Simulation summary

Formula; Symmetry; System; Theory; Remark; Result
α-cristobalite SiO2(101) surface with 4.9 single silanol groups per nm²; -; gain peak (mostly the O-H stretch of hydrogen-bonded OH bonded to Si) in the infrared difference spectrum (after less before, reacting groups only, field normal to the surface, 20 cm-1 line width) of the step O-SiMe3* + AlCl3 → O-AlCl2* + SiMe3Cl (earlier: SiMe3(NMe2) binds at O-H and loses NMe2 as HNMe2), 1.6 nm² cell; r2SCAN+rVV10; "such values missed their lab check in r2SCAN+rVV10; the product may have lower forms"; harmonic wavenumber 3609 cm-1
clean Mo(110); -; band of the rock of CH2 bonded to C and Zn (one mode per cell) at the reacting site after the step ZnEt2 → ZnEt* + Et*, 1.1 nm² cell; GGA-PBEsol; "such values missed their lab check in r2SCAN+rVV10; the product may have lower forms"; harmonic wavenumber 564 cm-1
hexagonal La2O3(0001) hydroxylated to 10.0 OH groups per nm²; -; band of the O-H stretch of hydrogen-bonded OH bonded to three La (one mode per cell) at the reacting site after the step O-H* + MoO2Cl2 → O-MoO2Cl* + HCl, 1.2 nm² cell; GGA-PBEsol; "such values missed their lab check in r2SCAN+rVV10; one of several forms of this termination; the product may have lower forms"; harmonic wavenumber 3540 cm-1
(110)-oriented silicon with hydrogen surface termination outside the reaction site; -; band of the Ge-H stretch of GeH bonded to Ge and two Si (one mode per cell) at the reacting site after the step GeH4(g) → GeH3* + H* (at two bonded surface atoms (bare Ge and bare Ge)), 1.3 nm² cell; rev-vdW-DF2; the product may have lower forms; harmonic wavenumber 1969 cm-1
clean monoclinic HfO2(-111) surface; -; band of the antisymmetric C-H stretch of CH3 bonded to Si (5 modes per cell) at the reacting site after the step SiMe3Cl → SiMe3* + Cl*, 1.3 nm² cell; r2SCAN+rVV10; "such values missed their lab check in r2SCAN+rVV10; the product may have lower forms"; "harmonic wavenumber (intensity-weighted mean) 3091 cm-1; anharmonic wavenumber (Morse estimate) 2963 cm-1; harmonic wavenumber with D in place of H 2286 cm-1"
(10-10) face of beta-Si3N4 carrying 4.5 NH2 sites and 4.5 NH sites per nm²; -; band of the rock of NH2 bonded to Si (4 modes per cell) at the reacting site before the step N-H* + Hf(NMe2)4 → N-Hf(NMe2)3* + HNMe2, 1.3 nm² cell; r2SCAN+rVV10; such values missed their lab check in r2SCAN+rVV10; "harmonic wavenumber (intensity-weighted mean) 937 cm-1; harmonic wavenumber with D in place of H 734 cm-1"
cubic diamond (C); -; defect pair of a native carbon interstitial and a substitutional arsenic atom (C_i–As_C), charge -1, Cs symmetry, local vibrational mode: the 3rd highest of 5 found about its light atoms, mostly of atoms other than the defect's C; r²SCAN; the defect has a further local mode, which wasn't calculated; "harmonic wavenumber 1459 cm-1; harmonic wavenumber (¹³C in place of ¹²C at a C 1.33 Å from the defect's C) 1448 cm-1"
zinc-blende InP; F-43m; B on In's site next to interstitial H, charge +1, C3v symmetry, local vibrational mode: the 3rd highest of 10, a bend or wag of H across its bond to P, 2-fold degenerate; RPBE at r2SCAN's lattice; -; harmonic wavenumber (64-site cell, one k-point) 565 cm-1
amorphous InGaZnO4 surface with 6.9 OH groups per nm²; -; "band of the Ga-O stretch of OH bonded to Ga (mixed with the bend of OH bonded to two Zn; the lower in wavenumber of 2 such; 2 modes per cell) at the reacting site before the step O-H* + MoO2Cl2 → O-MoO2Cl* + HCl, 1.2 nm² cell"; GGA-PBEsol; "such values missed their lab check in r2SCAN+rVV10; one small patch, and a learned potential made the glass"; harmonic wavenumber (intensity-weighted mean) 615 cm-1
bare Al(111); -; "band of the symmetric N-C stretch of CH3 bonded to N (mixed with the rock of CH3 bonded to N; one mode per cell) at the reacting site after the step SiMe3(NMe2) → SiMe3* + NMe2*, 1.1 nm² cell"; GGA-PBEsol; "such values missed their lab check in r2SCAN+rVV10; the product may have lower forms"; harmonic wavenumber 963 cm-1
rhombohedral AlLaO3; R-3c; defect pair of a hydrogen interstitial defect and a hydrogen interstitial defect (H_i–H_i), charge 0, Ci symmetry, local vibrational mode: the 3rd highest of 5, mainly a rattling of the whole H2 molecule; PBEsol at r2SCAN's lattice; -; harmonic wavenumber 1381 cm-1
wurtzite GaN; P63mc; Si on Ga's site next to interstitial N, charge +1, Cs symmetry, local vibrational mode: the 2nd highest of 11, shared by the defect's N and Si; r²SCAN; -; "harmonic wavenumber 897 cm-1; harmonic wavenumber (¹⁵N in place of ¹⁴N at the defect's N) 879 cm-1; harmonic wavenumber (³⁰Si in place of ²⁸Si at the defect's Si) 890 cm-1; harmonic wavenumber (¹⁵N in place of ¹⁴N at an N 1.35 Å from the defect's N) 895 cm-1"
MgO; Fm-3m; B on Mg's site next to Ti on Mg's site, charge +3, Cs symmetry, local vibrational mode: the 3rd highest of 4, mostly of atoms other than the defect's B; HSE06 at r2SCAN's lattice; its lab check passed, but had no case like this; harmonic wavenumber 881 cm-1
hydroxylated α-Al2O3(0001) (15.3 bridging OH/nm²); -; band of the antisymmetric Al-O stretch of O bonded to three Al (one mode per cell) at the reacting site after the step O-SiMe3* + AlMe3 → O-AlMe2* + SiMe4 (earlier: SiMe3(NMe2) binds at O-H and loses NMe2 as HNMe2), 1.4 nm² cell; r2SCAN+rVV10; "such values missed their lab check in r2SCAN+rVV10; the product may have lower forms"; "harmonic wavenumber 787 cm-1; harmonic wavenumber with D in place of H 789 cm-1"
clean Rh(111); -; "band of the skeletal bend at CH bonded to two C and Co (mixed with the antisymmetric Co-C stretch of CH bonded to two C and Co; 2 modes per cell) at the reacting site after the step CoCp(CO)2 → Co(C5H5)(CO)* + CO*, 1.0 nm² cell"; GGA-PBEsol; "such values missed their lab check in r2SCAN+rVV10; the product may have lower forms"; harmonic wavenumber (intensity-weighted mean) 571 cm-1
bixbyite O3Y2; -; defect pair of a hydrogen interstitial defect and an yttrium vacancy defect (H_i–Vac_Y), charge -2, C1 symmetry, local vibrational mode: the 3rd highest of 3 found about its light atoms, a bend or wag of H across its bond to O; PBEsol at r2SCAN's lattice; its lab check passed, but had no case like this; harmonic wavenumber 639 cm-1
Ge(001)-2×1 surface without adsorbates; -; band of the umbrella of CH3 bonded to Si (one mode per cell) at the reacting site after the step SiH3CH3(g) → SiH2CH3* + H* (at the two atoms of one dimer (bare Ge and bare Ge)), 2.6 nm² cell; r2SCAN+rVV10; the product may have lower forms; "harmonic wavenumber 1262 cm-1; harmonic wavenumber with D in place of H 990 cm-1"
clean W(110); -; "band of the bend of CH bonded to two C and Ru (mixed with the C-C stretch of CH bonded to two C and Ru; the 3rd highest in wavenumber of 6 such; 2 modes per cell) at the reacting site after the step RuCp2 → Ru(C5H5)* + C5H5*, 1.1 nm² cell"; GGA-PBEsol; "such values missed their lab check in r2SCAN+rVV10; the product may have lower forms"; harmonic wavenumber (intensity-weighted mean) 1035 cm-1
zinc-blende AsB; -; defect pair of a hydrogen interstitial defect and a carbon substitutional on arsenic (H_i–C_As), charge -1, C3v symmetry, local vibrational mode: the highest of 7 found about its light atoms, mainly a stretch of B-H; HSE06 at r2SCAN's lattice; "further local modes may be missing; rough, as the stretch pulls hard on its neighbours"; harmonic wavenumber (64-site cell, one k-point) 2168 cm-1
wurtzite AlN; P63mc; defect pair of a hydrogen interstitial defect and an yttrium substitutional on aluminum (H_i–Y_Al), charge +1, Cs symmetry, local vibrational mode: the highest of 4, mainly a stretch of N-H; RPBE at r2SCAN's lattice; -; harmonic wavenumber 3248 cm-1
zinc-blende AlAs; F-43m; defect pair of a hydrogen interstitial defect and a carbon substitutional on arsenic (H_i–C_As), charge -2, C2v symmetry, local vibrational mode: the 6th highest of 14; r²SCAN; -; "harmonic wavenumber 543 cm-1; harmonic wavenumber (¹³C in place of ¹²C at the defect's C) 526 cm-1"
bare Ru(0001); -; band of the symmetric Ru-Si stretch of SiH bonded to three Ru (one mode per cell) at the reacting site before the step SiH2* → SiH* + H* (earlier: SiH4 dissociates at its bond to H, then the fragment gives H to the face), 1.0 nm² cell; r2SCAN+rVV10; "such values missed their lab check in r2SCAN+rVV10; one H had left the Si atom beforehand, which the equation doesn't show"; "harmonic wavenumber 429 cm-1; harmonic wavenumber with D in place of H 422 cm-1"
4H-SiC(0001):OH (1 OH per top Si); -; "band of the Si-O stretch of OH bonded to Si (the higher in wavenumber of 2 such; one mode per cell), 1.0 nm² cell"; GGA-PBEsol; an idealized termination; harmonic wavenumber 919 cm-1
zinc-blende GaAs; F-43m; Zn on Ga's site next to interstitial Li, charge 0, C2v symmetry, local vibrational mode: the 2nd highest of 3; PBEsol at r2SCAN's lattice; -; harmonic wavenumber (64-site cell, one k-point) 381 cm-1